Q: What does DFT (r2SCAN) give for β-Ga₂O₃ (space group C2/m) doped with 3.2×10²¹ cm⁻³ P (8.33% substitution on the Ga sublattice) (neutral impurity under periodic boundary conditions, site surrounded by 4 O, site-symmetry group m (C_s), cell held at the undoped r2SCAN lattice, without spin-orbit coupling) (remark: not checked against measurements; another form is close in energy, and other methods may prefer it; one dopant per cell can't show mixed charge states)?
A: The number of free carriers per dopant atom in the host bands is 0.00.

Q: What does LAK on r²SCAN geometries give for InAs (F-43m) with Cl on 6.25% of the As sites (1.1×10²¹ cm⁻³) (periodic array of neutral dopants, at the undoped r2SCAN+rVV10 lattice, site symmetry mm2, no spin-orbit coupling) (remark: not checked against measurements; the host is distorted throughout the cell; one dopant per cell can't show mixed charge states)?
A: The number of free carriers per dopant atom in the host bands is 0.00.